First-principles data

When one impact of a neutral 50 eV Ar atom on structurally rearranged amorphous Si3N4 surface bearing NH2 and NH groups (incident along the normal, on a line that passes 1.12 Å from N 4.2 Å below the top and 0.41 Å from Si 5.2 Å below the top, slab at 0 K, depths below the host's highest atom, negative above it) is calculated with r2SCAN molecular dynamics (remark: one trajectory, not a mean; a learned potential made the glass), the projectile depth at 26.2 fs is 2.84 Å, the projectile depth at 31 fs is 3.48 Å, the projectile depth at 36.7 fs is 4.05 Å, the projectile depth at 59.3 fs is 4.55 Å, the projectile depth at 186.7 fs is 3.45 Å and the projectile depth at 312.6 fs is 1.26 Å.

When C2H4* on Ir(211) is calculated with detailed balance with unit sticking on optB88-vdW//rev-vdW-DF2 (remark: the same calculation in rev-vdW-DF2 missed its lab check on binding energies), the base-10 logarithm of the desorption rate constant in s⁻¹ at 200 °C is -3.6, the base-10 logarithm of the desorption rate constant in s⁻¹ at 300 °C is -0.1 and the base-10 logarithm of the desorption rate constant in s⁻¹ at 400 °C is 2.3.

We ran PBEsol on O_i in an a-Ta2O5 stack with TiN(001) electrodes on both sides (1.9 Å from the electrode's outer plane at interface 2, 8.6×10¹³ per cm²) (remark: one site in one model) and found that its Bader electrons gained by the electrode from the defect is -0.67 and its net Bader charge of the O atom is -1.16 e.

We ran r2SCAN+rVV10 on an Pd(100) substrate with a pseudomorphic Ta coating and found that its misfit strain ε_m of the film, referenced to its own bcc (100) (tensile positive) is -16.5 % and its biaxial strain ε vs. fcc (100) at equal volume per atom (tensile > 0) is -6.3 %.

We ran ωB97M-V without VV10//ωB97X-D3(BJ) on gaseous Ru(dmbd) (name: (2,3-dimethylbutadiene)ruthenium) and found that its μ is 2.13 D.

We ran optB88-vdW//rev-vdW-DF2 on SiH2F2(ads) → SiHF2(ads) + H(ads) on Si-terminated CoSi2(111) (remark: the same calculation in rev-vdW-DF2 missed its lab check; the saddle is mainly another motion than the bond's breaking) and found that its barrier height from the adsorbed reactant to the transition state is 0.44 eV and its transition-state energy referenced to the vapour-phase reactant is 0.16 eV.

We ran LC-ωPBE-D3(BJ)/SMD//B3LYP-D4 on the Zr-N bond-breaking reaction in wet etching of an oxidized zirconium nitride surface (modeled as the cluster Zr(OH)3-NH2) by aqueous HF (3 further explicit waters, etchant at 1 mol/L, a path on which the metal first binds the new group) (remark: this method missed its lab check; the change with temperature is unreliable; the metal has fewer neighbors than in many solids, so may react far more easily than its film; the metal may hold too few waters; ωB97M-V's barriers on metals are below measured ones) and found that its log10(k_Eyring/s⁻¹) per bond at 80 °C with 1 mol/L etchant is 5.3.

We ran transition-state theory on optB88-vdW//r2SCAN+rVV10 on the reaction Ti(NMe2)4 → Ti(NMe2)3* + NMe2* (Ti(NMe2)4 = tetrakis(dimethylamido)titanium) on clean molybdenum (110) surface (1.12 nm² cell, gas at 10 Pa) (remark: r2SCAN+rVV10 missed its lab check on sticking probabilities; the product can fall back, so it assumes a further step that takes 1 s; with estimated vibrations) and found that its log10 of the net rate per site in s⁻¹ at 150 °C, for this reaction in the absence of competing ones is -3.6, its log10 of the net rate per site in s⁻¹ at 250 °C, for this reaction in the absence of competing ones is -3.0, its log10 of the net rate per site in s⁻¹ at 350 °C, for this reaction in the absence of competing ones is -2.6 and its log10 of the net rate per site in s⁻¹ at 450 °C, for this reaction in the absence of competing ones is -2.3.